Crystal & Space group & Method & Result \\
\hline
Cu₃CoO₄ & Pmma, No. 51 & r²SCAN+U & mean atomic volume 10.2 Å³/atom \\
Sc6NiSbTe & P-6 & PBE & formation energy -0.66 eV atom⁻¹ \\
ZnTaO3F & Pc & r²SCAN+rVV10 & formation energy -2.76 eV atom⁻¹ \\
RbBiFe₂O₅ & P2/c, No. 13 & r²SCAN+U & ρ_calc 5.86 g cm⁻³; signed distance to the hull of all other phases (positive above) -13 meV atom⁻¹ \\
MnSe & P-43m & r²SCAN & maximum atomic magnetic moment μ_max 4.45 Bohr magnetons; Js 1.04 T \\
LuSiH4Cl3 & R-3 & G₀W₀@r²SCAN & lowest direct r2SCAN+G0W0 bandgap 8.51 eV; offset of the smallest direct gap above the band gap in G0W0 starting from r2SCAN 0.14 eV \\
CaMgO2 & R-3m & r²SCAN & total magnetic moment per atom 0.00 Bohr magnetons per atom \\
LiEuSb & P63/mmc & r²SCAN+rVV10 & modulus of rigidity 33.5 GPa; Young's modulus 78 GPa \\
UIr₂Ge₂ & P4/nmm, No. 129 & r²SCAN & maximum atomic magnetic moment μ_max 2.34 Bohr magnetons; Js 0.00 T; magnitude of the spin polarisation of the Fermi-level density of states 0.0 %; magnetic energy difference ΔE = E_other − EFM (lowest-energy other order) -125 meV per magnetic atom \\
RuBi₂ & Pnnm, No. 58 & r²SCAN+rVV10 & formation energy 0.06 eV atom⁻¹ \\
CuBe₂AlSe₄ & I4̄, No. 82 & r²SCAN & ρ_calc 4.57 g cm⁻³; E_coh per atom 3.98 eV atom⁻¹ \\
K₂Au & I4/mcm, No. 140 & PBE & mean atomic volume 41.9 Å³/atom \\